Simulation summary

PBEsol gives Si: the Si(001) surface with 2 Ge and 3 H added, structure 1ad580 an energy from the start of 0.02 eV.